Simulation summary

a mean-field microkinetic model on rev-vdW-DF2 (worse than guessing on published processes) predicts that thermal ALD of Mo on Mo(110) from MoCp(CO)2(NO), then O2, then CH3OH (doses: 10 Pa for 2 s then 100 Pa for 10 s then 100 Pa for 10 s, with 5 s purges) (remark: this model missed its lab check; the model has no sink for the precursor's carbon, so any that stays limits growth; saturation is unsure, as dense layers rebuild the surface; no growth of Mo, with solid MoO2 favoured; that may be false, as this functional puts deposition too far uphill) has a net Mo GPC at 100 °C of 0.00 atoms/nm² and a net Mo GPC at 200 °C of 0.00 atoms/nm².